First-principles data

Task: estimate the r2SCAN result for Ni at the Rh/TaN coincidence phase boundary, (111) plane of Rh against the Ta-terminated (0001) plane of WC-type TaN (one impurity atom per 1.00 nm², near-coincidence match of 16:13 surface cells, in-plane rotation 13.9°, misfit accommodated by straining TaN 1.5% and 1.5%) (remark: not checked against measurements; an idealized interface, with no sites tried inside the TaN; the host has moments that may be an artifact; the conductor would break within itself first).
Answer: fracture-surface segregation energy of a solute from a substitutional site in bulk Rh to the TaN fracture surface, negative if bound -0.49 eV

Task: estimate the r2SCAN result for Zn at the coincidence interface of Rh(111) with Al-terminated α-Al2O3(0001) (one solute atom per 0.75 nm², matched at 3:1 surface cells, rotated by 30°, Al2O3 strained by -2.2% and -2.2%) (remark: not checked against measurements; an idealized interface, with no sites tried inside the Al2O3; the cell's two interfaces act on each other across the thin layer; the host has moments that may be an artifact).
Answer: fracture-surface segregation energy of a solute in Rh, from a bulk substitutional site to the Rh fracture surface, negative if bound -0.53 eV